r2SCAN run on Be1 Mg1 Se2 in I-42d, No. 122 finished: r2SCAN high-frequency relative permittivity = 4.94
r2SCAN run on Al1 Cu1 S1 Te1 in Pmc2_1, No. 26 finished: r2SCAN high-frequency relative permittivity = 7.40
r2SCAN run on As1 O4 Ta1 in P2_1/c, No. 14 finished: r2SCAN high-frequency relative permittivity = 4.46
r2SCAN run on As1 Bi1 O4 in P2_1/c, No. 14 finished: r2SCAN high-frequency relative permittivity = 4.59
r2SCAN run on Ge1 In2 N4 Zn1 in Pna2_1, No. 33 finished: r2SCAN high-frequency relative permittivity = 6.93
r2SCAN run on Be8 Mg3 Sn1 Te12 in P1, No. 1 finished: r2SCAN high-frequency relative permittivity = 7.44
r2SCAN run on beta-TaON in P2_1/c, No. 14 finished: r2SCAN high-frequency relative permittivity = 7.90
r2SCAN run on Cu3 S2 Se2 Ta1 in Cmm2, No. 35 finished: r2SCAN high-frequency relative permittivity = 6.22
r2SCAN run on ordered CuGaAl2Te0.5S4.5 in P1, No. 1 finished: r2SCAN high-frequency relative permittivity = 6.04
r2SCAN run on O5 Ta2 in I-4, No. 82 finished: r2SCAN high-frequency relative permittivity = 4.60 [lab value: O5 Ta2 (phase not stated): electronic permittivity = 4.84 (from refractive index squared)]
r2SCAN run on O3 P2 in P2_1, No. 4 finished: r2SCAN high-frequency relative permittivity = 3.93
r2SCAN run on Ag2 Cu1 P1 Se4 in I-4, No. 82 finished: r2SCAN high-frequency relative permittivity = 10.17
r2SCAN run on ordered InSe0.5S0.5 in P3m1, No. 156 finished: r2SCAN high-frequency relative permittivity = 6.38
r2SCAN run on Ac1 Cl1 O4 W1 in P2_1/c, No. 14 finished: r2SCAN high-frequency relative permittivity = 3.73
r2SCAN run on Ta2Mo2O11 in R-3m finished: r2SCAN high-frequency relative permittivity = 4.20
r2SCAN run on delafossite SmCuO2 finished: r2SCAN high-frequency relative permittivity = 4.66